First-principles data

| Formula | Symmetry | Case | Functional | Remark | Result |
|---|---|---|---|---|---|
| Nb2CsCl5 | I4mm | - | r2SCAN+rVV10 | - | volume 30.2 Å^3/atom |
| HoFeBS | P4/nmm | no spin | PBE | - | B0 92 GPa |
| FeCeO3 | Pnma | - | r2SCANh | - | volume 11.9 Å^3/atom |
| SnNb4Ti3 | Im-3m | - | PBE | - | enthalpy of formation 0.02 eV/atom |
| Ho3Ta2B10 | P6/mmm | - | PBE | 4f levels left out | theoretical band gap Eg 0.00 eV |
| CoCu3Ge4O12 | Im-3 | - | r2SCAN | - | net magnetic moment μ 0.30 μ_B/atom |
| Al2MnTe4 | Amm2 | - | r2SCAN | - | volume 32.1 Å^3/atom |
| Y2O2BrCl | R3m | - | r2SCAN | - | enthalpy of formation -3.33 eV/atom |
| NaCuSc2S4 | R3m | - | r2SCAN | - | enthalpy of formation -1.75 eV/atom |
| NbCsTeO6 | Imma | - | PBE | - | enthalpy of formation -1.87 eV/atom |
| Ru4UThY2 | I-42m | - | PBE | - | calculated density 10.72 g/cm3; energy relative to the most stable decomposition products 83 meV/atom; cohesive energy 6.27 eV/atom; electronic density of states at the Fermi level N(EF) 0.88 per eV per atom |
| Ra3AsAt2I | Pmmm | - | r2SCAN | - | calculated density 5.95 g/cm3 |
| YBH4Br2 | C2/c | - | G0W0@r2SCAN, before the exciton | - | theoretical QP gap Eg (G₀W₀, no e–h interaction) 6.22 eV |
| MnNaRbI4 | I-4 | - | r2SCAN+U | the magnetic order is undecided | site magnetic moment (max.) 4.54 μB; μ_0M_s 0.00 T; energy by which FM order is favored over the best competing order 0.0 meV per magnetic atom |
| Na4SiSe4 | P-43n | - | r2SCANh | - | enthalpy of formation -1.17 eV/atom |
| Co3Si | P63/mmc | - | PBE | - | calculated density 8.12 g/cm3; energy relative to the most stable decomposition products 68 meV/atom; cohesive energy 5.17 eV/atom; electronic density of states at the Fermi level N(EF) 1.18 per eV per atom |